DFT results

[PBEsol, with HSE06's band energies] SnS2 in R-3m: size of the Seebeck coefficient with 10¹⁸ electrons per cm³, by that model = 430 μV/K, electrons' density-of-states mass on HSE06's bands = 0.91 mₑ